DFT results

r²SCAN run on Ba3Pb3V4O16 in P1 finished: net magnetic moment μ = 0.00 μB/atom
r2SCANh run on HfONH in Pnma, orthorhombic finished: net magnetic moment μ = 0.00 μB/atom
r2SCAN+U run on NaSiBO4 in P-3, trigonal finished: theoretical density = 2.96 g/cm3, E_hull (compound itself excluded from the hull) = 29 meV per atom
r²SCAN run on GdNiIr4 in Pmmm, orthorhombic finished: bulk modulus = 239 GPa
r2SCAN+rVV10 run on GaBAs2 in I-42d, tetragonal finished: net magnetic moment μ = 0.00 μB/atom
r²SCAN run on Cd2Ti4N3 in P-3m1, trigonal finished: theoretical density = 6.64 g/cm3, cohesive energy of the solid = 5.28 eV atom⁻¹, DOS at EF = 0.551 per eV per atom
HSE06+D3 run on SrGeOTeSe in P212121, orthorhombic finished: formation energy per atom = -1.51 eV atom⁻¹
r2SCAN+rVV10 run on Pd(OH)2 in P-3m1 finished: theoretical density = 5.31 g/cm3, E_hull (compound itself excluded from the hull) = 212 meV per atom, cohesive energy of the solid = 3.64 eV atom⁻¹
r2SCANh run on Ca2Mg2TiSiO8 in Pmn21, orthorhombic finished: average volume per atom = 12.6 Å^3/atom
r²SCAN run on Ta3B4C in P63/mmc, hexagonal finished: formation energy per atom = -0.70 eV atom⁻¹
PBE run on La2Yb3Br12 in P-3, trigonal finished: calculated Eg (direct) = 0.37 eV
r²SCAN run on MgMn2P2 in I4/mmm, tetragonal finished: net magnetic moment μ = 0.76 μB/atom
PBE run on Rb2WSe4 in C2/m, monoclinic finished: average volume per atom = 41.3 Å^3/atom
r²SCAN run on La3Ag4Sn4 in Immm finished: bulk modulus = 72 GPa
r2SCAN+D4 run on Cl2O in I41/amd, tetragonal finished: formation energy per atom = 0.16 eV atom⁻¹
r2SCAN+rVV10 run on La3PI3 in P-31m, trigonal finished: theoretical density = 5.26 g/cm3, E_hull (compound itself excluded from the hull) = 99 meV per atom, cohesive energy of the solid = 4.56 eV atom⁻¹, DOS at EF = 0.37 per eV per atom